{"compound": "cubic aluminum arsenide", "system": "vacancy-mediated Sn diffusion on the Al sublattice, path: the lowest for long-range travel, charge -2", "method": "GGA-PBEsol", "remark": "a rival form or path lies close; not checked against measurements", "lowest principal value of the saddle's elastic dipole less the ground state's orientation average (positive if it expands the crystal) [eV]": -3.6, "middle principal value of the saddle's elastic dipole less the ground state's orientation average (positive if it expands the crystal) [eV]": 0.1, "highest principal value of the saddle's elastic dipole less the ground state's orientation average (positive if it expands the crystal) [eV]": 3.5}
{"compound": "magnesia", "space_group": "#225", "system": "vacancy-mediated S diffusion on the O sublattice, path: the lowest for long-range travel, charge +2", "method": "r²SCAN", "remark": "not checked against measurements", "lowest principal value of the saddle's elastic dipole less the ground state's orientation average (positive if it expands the crystal) [eV]": -2.1, "middle principal value of the saddle's elastic dipole less the ground state's orientation average (positive if it expands the crystal) [eV]": 5.7, "highest principal value of the saddle's elastic dipole less the ground state's orientation average (positive if it expands the crystal) [eV]": 16.5}
{"compound": "disilicon dinitride oxide", "space_group": "#36", "system": "interstitial Cr (Cr_i) diffusion, path: the lowest for long-range travel along one line, charge +2", "method": "GGA-PBEsol", "remark": "a rival form or path lies close; the supercell may bias an open shell's anisotropy; not checked against measurements", "lowest principal value of the saddle's elastic dipole less the ground state's orientation average (positive if it expands the crystal) [eV]": -2.7, "middle principal value of the saddle's elastic dipole less the ground state's orientation average (positive if it expands the crystal) [eV]": 0.9, "highest principal value of the saddle's elastic dipole less the ground state's orientation average (positive if it expands the crystal) [eV]": 1.4}
{"compound": "alpha-quartz GeO2", "space_group": "P3121", "system": "Mg migration by the interstitial mechanism, path: the lowest for long-range travel along one line, charge +2", "method": "GGA-PBEsol", "remark": "a rival form or path lies close; not checked against measurements", "lowest principal value of the saddle's elastic dipole less the ground state's orientation average (positive if it expands the crystal) [eV]": -3.1, "middle principal value of the saddle's elastic dipole less the ground state's orientation average (positive if it expands the crystal) [eV]": -1.8, "highest principal value of the saddle's elastic dipole less the ground state's orientation average (positive if it expands the crystal) [eV]": 4.6}
{"compound": "Nb", "space_group": "Im-3m", "system": "V migration by the vacancy mechanism, path: the lowest for long-range travel, on Nb's site, paired with a vacancy of Nb", "method": "RPBE", "remark": "an unconfirmed saddle; the same calculation in PBEsol missed its lab check", "lowest principal value of the saddle's elastic dipole less the ground state's orientation average (positive if it expands the crystal) [eV]": -2.4, "middle principal value of the saddle's elastic dipole less the ground state's orientation average (positive if it expands the crystal) [eV]": 4.2, "highest principal value of the saddle's elastic dipole less the ground state's orientation average (positive if it expands the crystal) [eV]": 4.2}
{"compound": "cubic scandium(III) oxide", "system": "vacancy-mediated Ti diffusion on the Sc sublattice, path: the lowest for long-range travel, charge -2", "method": "GGA-PBEsol", "remark": "a rival form or path lies close; not checked against measurements", "lowest principal value of the saddle's elastic dipole less the ground state's orientation average (positive if it expands the crystal) [eV]": -4.8, "middle principal value of the saddle's elastic dipole less the ground state's orientation average (positive if it expands the crystal) [eV]": 6.1, "highest principal value of the saddle's elastic dipole less the ground state's orientation average (positive if it expands the crystal) [eV]": 16.1}
{"compound": "3C-SiC", "space_group": "F-43m", "system": "Ge migration by the vacancy mechanism, path: the lowest for long-range travel, on Si's site, paired with a vacancy of Si, charge -1", "method": "GGA-PBEsol", "remark": "a change of spin could lower the barrier; a rival form or path lies close; not checked against measurements", "lowest principal value of the saddle's elastic dipole less the ground state's orientation average (positive if it expands the crystal) [eV]": -10.3, "middle principal value of the saddle's elastic dipole less the ground state's orientation average (positive if it expands the crystal) [eV]": 0.9, "highest principal value of the saddle's elastic dipole less the ground state's orientation average (positive if it expands the crystal) [eV]": 7.6}
{"compound": "monoclinic ZrO2", "space_group": "P21/c", "system": "V migration by the interstitial mechanism, path: the lowest for long-range travel along one line, charge +2", "method": "DD-r²SCAN", "remark": "a rival form or path lies close; the supercell may bias an open shell's anisotropy; not checked against measurements", "lowest principal value of the saddle's elastic dipole less the ground state's orientation average (positive if it expands the crystal) [eV]": 2.2, "middle principal value of the saddle's elastic dipole less the ground state's orientation average (positive if it expands the crystal) [eV]": 7.3, "highest principal value of the saddle's elastic dipole less the ground state's orientation average (positive if it expands the crystal) [eV]": 27.3}
{"compound": "zincite (zinc(II) oxide)", "system": "interstitial Pt (Pt_i) diffusion, path: the lowest for long-range travel within one plane, charge 0", "method": "HSE", "remark": "a rival form or path lies close; not checked against measurements", "lowest principal value of the saddle's elastic dipole less the ground state's orientation average (positive if it expands the crystal) [eV]": -3.0, "middle principal value of the saddle's elastic dipole less the ground state's orientation average (positive if it expands the crystal) [eV]": -0.2, "highest principal value of the saddle's elastic dipole less the ground state's orientation average (positive if it expands the crystal) [eV]": 3.3}
{"compound": "zircon-type ZrSiO4", "system": "vacancy-mediated Cl diffusion on the O sublattice, path: the lowest for long-range travel, charge +1", "method": "r²SCAN", "remark": "not checked against measurements", "lowest principal value of the saddle's elastic dipole less the ground state's orientation average (positive if it expands the crystal) [eV]": -11.3, "middle principal value of the saddle's elastic dipole less the ground state's orientation average (positive if it expands the crystal) [eV]": -3.4, "highest principal value of the saddle's elastic dipole less the ground state's orientation average (positive if it expands the crystal) [eV]": 13.3}
{"compound": "θ-aluminium oxide", "system": "interstitial La (La_i) diffusion, path: the lowest for long-range travel along one line, charge +3", "method": "HSE", "remark": "a rival form or path lies close; not checked against measurements", "lowest principal value of the saddle's elastic dipole less the ground state's orientation average (positive if it expands the crystal) [eV]": -4.9, "middle principal value of the saddle's elastic dipole less the ground state's orientation average (positive if it expands the crystal) [eV]": 5.6, "highest principal value of the saddle's elastic dipole less the ground state's orientation average (positive if it expands the crystal) [eV]": 21.4}
{"compound": "zinc-blende gallium(III) phosphide", "system": "interstitial As (As_i) diffusion, path: the lowest for long-range travel, charge +1", "method": "HSE", "remark": "a rival form or path lies close; not checked against measurements", "lowest principal value of the saddle's elastic dipole less the ground state's orientation average (positive if it expands the crystal) [eV]": -8.6, "middle principal value of the saddle's elastic dipole less the ground state's orientation average (positive if it expands the crystal) [eV]": -2.1, "highest principal value of the saddle's elastic dipole less the ground state's orientation average (positive if it expands the crystal) [eV]": 8.0}